With r²SCAN, we obtain for Co impurity at the Σ5 (310)[001] symmetric tilt grain boundary in face-centered cubic Ir (areal solute density 1/0.94 nm⁻²) (remark: not checked against measurements) a free-surface segregation energy, ΔE$_{seg}$^FS, relative to substitutional solute in bulk Ir, with the solute where cleavage leaves it (negative = segregation favored) of 0.15 eV.